Calculated properties

According to r²SCAN, La<sub>3</sub>YSn<sub>4</sub>O<sub>14</sub> (R-3m, rhombohedral) (temperature: 300) has a lattice thermal conductivity along c at 300 K by the Boltzmann equation in r2SCAN of 1.93 W/(m K).
According to r²SCAN, Sc<sub>2</sub>GaSi (Amm2, orthorhombic) (spin-orbit: if heavy) has a phonon-limited resistivity at 300 K along the best direction in r2SCAN, with any correction for spin-orbit coupling of 13.77 μΩ cm, a ratio of the highest to the lowest resistivity by direction in r2SCAN, with any correction for spin-orbit coupling of 5.06, a phonon-limited resistivity at 77 K by Ziman's formula in r2SCAN, with any correction for spin-orbit coupling of 2.79 μΩ cm, a rise of the phonon-limited resistivity with temperature at 300 K in r2SCAN, with any correction for spin-orbit coupling of 0.388 % per K, a Drude lifetime of the electrons at 300 K in r2SCAN, with any correction for spin-orbit coupling of 14.4 fs and a plasma energy in r2SCAN, with any correction for spin-orbit coupling of 3.63 eV.
At the HSE06, with r2SCAN's spin-orbit correction level, Ba<sub>3</sub>Mg<sub>6</sub>Bi<sub>5</sub>Sb (P-3m1, trigonal) (wavelength: 980, thickness: 1000, diameter: 20, bias: 1, gap: HSE06, bands: hse06) shows a calculated band gap in the photodiode of 0.58 eV.
According to r²SCAN, GeBrF (Pna2<sub>1</sub>, orthorhombic) has a static permittivity of 21.6.